CaSb2O4 in C2/m, point defect Li_i[0], 28-atom supercell
functional: DD-PBE0
calculated largest eigenvalue gap in the neighborhood of the Fermi level: 2.423 eV
calculated E_LUMO − E_HOMO: 1.363 eV
total spin magnetic moment of the cell: 1 μB
maximum local spin moment: 0.070 μB

La2Ti13Se12 in P1, close pair
functional: optPBE-vdW
remark: doubtful: it includes the strain energy of another functional's geometry
E_int of the pair (< 0 for attraction): 0.499 eV

Li2CaThTe4 in P2/m
functional: DFT (PBEsol)
calculated largest eigenvalue gap in the neighborhood of the Fermi level: 0.868 eV
calculated E_LUMO − E_HOMO: 0.868 eV

Zr6NbMoC8 in C2/m, point defect Nb_Zr[0] (site 3 of 3), pure-element reservoirs, 48-atom supercell
functional: DFT (PBEsol)
defect formation energy: 0.65 eV

CoAu2AgIn in P3m1
functional: PET-OMat-S (machine-learned potential)
C44: 24.08 GPa
Poisson's ratio (Voigt–Reuss–Hill average): 0.418
longitudinal wave velocity of the polycrystalline aggregate: 3.064 km s⁻¹
speed of sound (shear waves, polycrystal): 1.150 km s⁻¹
Debye temperature from elastic constants: 145.4 K

Zr2MoSi6 in C222, point defect V_Zr[0], pure-element reservoirs, 36-atom supercell
functional: r2SCAN+SOC
remark: doubtful: it includes the strain energy of another functional's geometry
defect formation energy: 4.21 eV

beta′-molybdenum(VI) oxide in P2_1/c, point defect Zr_Mo (site 2 of 2), sublattice concentration 1/8
functional: DFT (PBEsol)
remark: doubtful: the moment doesn't fit the electron count, so bands are partly filled on this k-mesh
calculated largest eigenvalue gap in the neighborhood of the Fermi level: 1.198 eV
calculated E_LUMO − E_HOMO: 0.000 eV
experiment: undoped MoO3 (Pnma): band gap 2.9 eV

YAgAl4Ge2 in R-3m, (10-10) slab, thickness t = 3.6 Å
functional: DFT (PBEsol)
density of states N(E) averaged over approximately EF ± 0.2 eV: 0.568 states/eV per atom